| formula | symmetry | functional | remark | highest-frequency Γ mode without LO–TO splitting [cm⁻¹] |
|---|---|---|---|---|
| MnFeCo2Ni4 | C2/m | PET-OMat-S (machine-learned potential) | without LO-TO splitting | 300 |